Calculated properties

•Si≡C3 defect near the interface of SiO2 on polar-face 4H-SiC in model 3, 0.6 Å into the 4H-SiC from interface 1, the Si face, (0001), of 4H-SiC against SiO2, total charge 0, reaction: Si• + H2 → Si-H + H
functional: LC-ωPBE
remark: one path at one site in one model; the same calculation in HSE06 missed its lab check
energy of the separated products relative to the separated reactants: 0.56 eV

a Ga dangling bond (backed by two As and one O) near the interface of Al2O3 on Ga-terminated GaAs(001), 0.8 Å into the GaAs from interface 1, the upper cation-terminated (001) face of GaAs against Al2O3, total charge 0, reaction: Ga• + H2 → Ga-H + H
functional: r2SCAN+rVV10
remark: one path at one site in one model; not checked against measurements
energy of the separated products relative to the separated reactants: 1.45 eV